Within DFT-r2SCAN, substitutional Ga on the Al site (Ga_Al) in hexagonal AlCsF4 (substituted fraction x = 1/6) is found to have a calculated max. energy gap near E_F of 7.714 eV and a calculated energy gap between occupied and unoccupied states of 7.714 eV.

Within DFT-PBEsol, YbLaO3 [Pnma, No. 62] is found to have a ΔE_f of -3.23 eV atom⁻¹.

TiLiP2O7 [P21, No. 4] was studied in DFT-r2SCAN, where its highest spin moment of any atom equals 0.767 μ_B.

Within DFT-HSE06, substitutional In on the Mg site (In_Mg) in orthorhombic MgSiO3 perovskite (substituted fraction x = 1/8) is found to have a unit-cell parameter a of 4.957 Å, a length of lattice vector b of 6.951 Å, a c-axis lattice parameter of 4.834 Å, a ⟨d⟩ from the doped site to its 8 NNs of 2.362 Å and a per-atom volume change ΔV/V_0 of 3.030 %.

Within HSE06@PBE, the (010) surface of KCNSe [Pbcm] (13.4 Å film) is found to have an electron affinity χ of 1.57 eV.

Substitutional Li on the Mg site (Li_Mg) (14-fold site) in Sn2Mg6Ba [P4/mmm, No. 123] (substituted fraction x = 1/24) was studied in DFT-PBEsol, where its substitutional energy equals -0.22 eV.

Substitutional Ti on the Co site (Ti_Co) in cubic Laves phase Co2Nb (substituted fraction x = 1/16) was studied in DFT-r2SCAN (remark: doubtful: the average over energy may be far from the value at the Fermi level itself, and can even change the other way), where its DOS within ~0.4 eV of E_F equals 1.361 states/eV per atom.

Within r2SCAN-L, substitutional Sn on the In site (Sn_In) in InTi2N MAX phase (substituted fraction x = 1/8) is found to have a DOS within ~0.4 eV of E_F of 0.548 states/eV per atom.